First-principles data

Be$_{5}$CdO$_{6}$ in Cm, in the Be$_{5}$ZnO$_{6}$ lattice | LDA | mean nearest-neighbour distance 1.627 Å | mean distance d$_{avg}$ of the 4 nearest atoms from the Cd site 2.019 Å
CoGe2 in Cmce, +1% uniaxial strain along [010], other dimensions held | PBEsol | mean nearest-neighbour distance 2.450 Å | minimum first-shell coordination distance d$_{min}$ of Co 2.445 Å | longest Co–X distance (X = first-shell neighbor) 2.514 Å
CaGeSe$_{3}$, sheet | PBEsol | mean nearest-neighbour distance 2.701 Å | thickness d from the bottommost to the topmost atom 6.919 Å | a 3.751 Å | mean distance d$_{avg}$ of the 6 nearest atoms from the Ca site 2.913 Å
BaHfO$_{6}$SrTi in Pmmm, +1.5% strain along [001], no Poisson relaxation | PBE | mean nearest-neighbour distance 2.191 Å | minimum first-shell coordination distance d$_{min}$ of Ti 1.997 Å | longest Ti–X distance (X = first-shell neighbor) 2.054 Å
InAl2N3 in P3m1, on the lattice of GaAl2N3 | PBE | mean nearest-neighbour distance 1.864 Å | mean distance d$_{avg}$ of the 4 nearest atoms from the In site 2.049 Å
FeMnNi$_{9}$Pt in P4mm, applied [110]–[001] shear of +2.4% | PBE | mean nearest-neighbour distance 2.494 Å | minimum first-shell coordination distance d$_{min}$ of Mn 2.505 Å | longest Mn–X distance (X = first-shell neighbor) 2.558 Å
AgCl$_{5}$Na$_{4}$ in Immm, -1.5% strain along [010], no Poisson relaxation | PBE | mean nearest-neighbour distance 2.789 Å | minimum first-shell coordination distance d$_{min}$ of Na 2.789 Å | longest Na–X distance (X = first-shell neighbor) 2.849 Å
GeMoSi$_{5}$W$_{2}$ in Cm, biaxially strained by +1.5% in the (001) plane, cell otherwise fixed | PBE | mean nearest-neighbour distance 2.626 Å | minimum first-shell coordination distance d$_{min}$ of Si 2.602 Å | longest Si–X distance (X = first-shell neighbor) 2.744 Å
Mo$_{3}$S$_{8}$W in Imm2, -3% strain along [001], no Poisson relaxation | r2SCAN+D3(BJ) | mean nearest-neighbour distance 2.377 Å | minimum first-shell coordination distance d$_{min}$ of Mo 2.376 Å | longest Mo–X distance (X = first-shell neighbor) 2.398 Å
NaSeTeY in R3m, in the NaBiSeTe lattice | PBE | mean nearest-neighbour distance 3.043 Å | mean distance d$_{avg}$ of the 6 nearest atoms from the Y site 3.023 Å
AsNb$_{2}$P in Pc, +1.5% strain along [010], no Poisson relaxation | PBE | mean nearest-neighbour distance 2.571 Å | minimum first-shell coordination distance d$_{min}$ of P 2.566 Å | longest P–X distance (X = first-shell neighbor) 2.644 Å
Au$_{2}$Cl$_{3}$I$_{3}$Rb$_{2}$ in Fmm2, in the Cs$_{2}$Au$_{2}$I$_{3}$Cl$_{3}$ lattice | PBE | mean nearest-neighbour distance 2.730 Å | mean distance d$_{avg}$ of the 12 nearest atoms from the Rb site 4.153 Å
trigonal GST-147, biaxially strained by +2% in the (0001) plane, cell otherwise fixed | rVV10 | mean nearest-neighbour distance 3.103 Å | minimum first-shell coordination distance d$_{min}$ of Ge 3.096 Å | longest Ge–X distance (X = first-shell neighbor) 3.096 Å
Al$_{2}$AsSb in R3m, applied [1$\bar{1}$00]–[0001] shear of +2.25% | PBE | mean nearest-neighbour distance 2.540 Å | minimum first-shell coordination distance d$_{min}$ of Sb 2.633 Å | longest Sb–X distance (X = first-shell neighbor) 2.689 Å
AlC$_{2}$Ta$_{2}$Ti in P3m1, applied [11$\bar{2}$0]–[0001] shear of +3.38% | PBEsol | mean nearest-neighbour distance 2.234 Å | minimum first-shell coordination distance d$_{min}$ of Ta 2.122 Å | longest Ta–X distance (X = first-shell neighbor) 2.242 Å
wurtzite mercury selenide, in the CdSe lattice | PBEsol | mean nearest-neighbour distance 2.635 Å | mean distance d$_{avg}$ of the 4 nearest atoms from the Hg site 2.638 Å
Al$_{2}$GaInO$_{6}$ in Cm, +1.5% strain along [001], no Poisson relaxation | LDA | mean nearest-neighbour distance 1.877 Å | minimum first-shell coordination distance d$_{min}$ of Al 1.747 Å | longest Al–X distance (X = first-shell neighbor) 2.108 Å
FeCoAgPb in F-43m, on the lattice of FeCoCuPb | PBE | mean nearest-neighbour distance 2.679 Å | mean distance d$_{avg}$ of the 8 nearest atoms from the Ag site 2.679 Å
CdSeTeZn in Pmm2, biaxially strained by -2.4% in the (100) plane, cell otherwise fixed | PBE | mean nearest-neighbour distance 2.571 Å | minimum first-shell coordination distance d$_{min}$ of Zn 2.511 Å | longest Zn–X distance (X = first-shell neighbor) 2.615 Å
argutite (germanium dioxide), biaxially strained by +2.25% in the (001) plane, cell otherwise fixed | PBE | mean nearest-neighbour distance 1.908 Å | minimum first-shell coordination distance d$_{min}$ of Ge 1.908 Å | longest Ge–X distance (X = first-shell neighbor) 2.008 Å
w-boron nitride, biaxially strained by +1.5% in the (0001) plane, cell otherwise fixed | PBEsol | mean nearest-neighbour distance 1.576 Å | minimum first-shell coordination distance d$_{min}$ of N 1.576 Å | longest N–X distance (X = first-shell neighbor) 1.580 Å
zirconium nitride chloride, sheet, +0.75% in-plane uniaxial strain perpendicular to the shortest lattice vector | r2SCAN | mean nearest-neighbour distance 2.343 Å | thickness d from the bottommost to the topmost atom 6.218 Å | minimum first-shell coordination distance d$_{min}$ of Zr 2.137 Å | longest Zr–X distance (X = first-shell neighbor) 2.164 Å | in-plane lateral strain -0.306 %
CaNa$_{2}$S$_{4}$Zr in Pc, in the CaCu$_{2}$ZrS$_{4}$ lattice | PBEsol | mean nearest-neighbour distance 2.442 Å | mean distance d$_{avg}$ of the 5 nearest atoms from the Na site 2.502 Å
GeO$_{4}$Si in I$\bar{4}$, biaxially strained by -3% in the (001) plane, cell otherwise fixed | PBEsol | mean nearest-neighbour distance 1.660 Å | minimum first-shell coordination distance d$_{min}$ of Si 1.640 Å | longest Si–X distance (X = first-shell neighbor) 1.640 Å